[PET-OMat-S (machine-learned potential)] tetragonal Ba2AsVO6 [P4/mmm]: C44 = 95.98 GPa
[PET-OMAD-S (machine-learned potential)] trigonal In2GaSbAs2 [P3m1]: C44 = 21.87 GPa
[optB88-vdW] face-centered cubic palladium: C44 = 62.78 GPa, Poisson's ratio (Voigt–Reuss–Hill average) = 0.388, polycrystalline longitudinal sound velocity = 4.462 km s⁻¹, isotropic aggregate VS = 1.908 km s⁻¹, θD^el = 258.9 K [lab value: C44 = 71.2 GPa (single crystal), Poisson's ratio = 0.39 (fcc), longitudinal speed of sound = 4.68 km/s, transverse speed of sound = 2.005 km/s (cubic, 0 K), Debye temperature = 270 K (fcc)]
[PET-OMat-S (machine-learned potential)] tetragonal AlVS4 [I-4]: C44 = 12.61 GPa
[PW91] CaF2-type cobalt disilicide: C44 = 82.66 GPa [lab value: C44 = 84 GPa (single crystal, 298 K, ultrasonic)]
[MACE-MPA-0+D3(BJ) (machine-learned potential)] rhombohedral Sc2YAlO6 [R3]: C44 = 81.25 GPa, Poisson's ratio (Voigt–Reuss–Hill average) = 0.303, polycrystalline longitudinal sound velocity = 8.078 km s⁻¹, isotropic aggregate VS = 4.297 km s⁻¹, θD^el = 631.7 K
[MACE-MPA-0 (machine-learned potential)] rhombohedral InAlO3 [R32]: C44 = 79.92 GPa, Poisson's ratio (Voigt–Reuss–Hill average) = 0.299, polycrystalline longitudinal sound velocity = 7.198 km s⁻¹, isotropic aggregate VS = 3.855 km s⁻¹, θD^el = 579.0 K
[PET-OMAD-S (machine-learned potential)] WSe3 [P6/mmm]: C44 = 9.89 GPa, Poisson's ratio (Voigt–Reuss–Hill average) = 0.310, polycrystalline longitudinal sound velocity = 4.236 km s⁻¹, isotropic aggregate VS = 2.222 km s⁻¹, θD^el = 234.4 K
[SevenNet-l3i5 (machine-learned potential)] Mg4GeSiO8 [P3m1]: C44 = 64.58 GPa, Poisson's ratio (Voigt–Reuss–Hill average) = 0.273, polycrystalline longitudinal sound velocity = 7.414 km s⁻¹, isotropic aggregate VS = 4.146 km s⁻¹, θD^el = 616.2 K
[SevenNet-0 (machine-learned potential)] rhombohedral GaLuO3 [R-3]: C44 = 67.96 GPa, Poisson's ratio (Voigt–Reuss–Hill average) = 0.341, polycrystalline longitudinal sound velocity = 5.631 km s⁻¹, isotropic aggregate VS = 2.769 km s⁻¹, θD^el = 406.5 K
[MACE-MPA-0 (machine-learned potential)] tetragonal Sr2TiMoO6 [P4/mmm]: C44 = 73.17 GPa
[SevenNet-l3i5 (machine-learned potential)] rhombohedral Bi2TiAlO6 [R3]: C44 = 42.76 GPa, Poisson's ratio (Voigt–Reuss–Hill average) = 0.322, polycrystalline longitudinal sound velocity = 4.383 km s⁻¹, isotropic aggregate VS = 2.248 km s⁻¹, θD^el = 328.2 K